MnTiF6 (Fm-3m, No. 225), -1.5% biaxial strain in the (111) plane by DFT (LDA) → maximum local spin moment 4.397 μB
VHfS2Se2 (C2/m, No. 12) by hybrid DFT (HSE06) → maximum local spin moment 1.576 μB
Mn2CoInN (P4/mmm), +2% biaxial strain in the (001) plane by hybrid DFT (HSE06) → maximum local spin moment 3.438 μB
Ca2MnO3 (Immm), +2.4% uniaxial strain along [010] by DFT-PBEsol → maximum local spin moment 4.087 μB, strain energy per atom 3.780 meV per atom, tension-positive uniaxial stress 3.932 GPa
C5H13Cl3N2Mn (P21, No. 4) by DD-r2SCANH → maximum local spin moment 4.583 μB
KLa2MnO5 (Immm), spins parallel by hybrid DFT (HSE06) → maximum local spin moment 3.298 μB
Ca2CuF8 (C2/m, No. 12), +3% biaxial strain in the (010) plane by hybrid DFT (HSE06) → maximum local spin moment 0.585 μB
Cr2AgSe4 (Fd-3m), spins parallel by DFT (r2SCAN) → maximum local spin moment 3.120 μB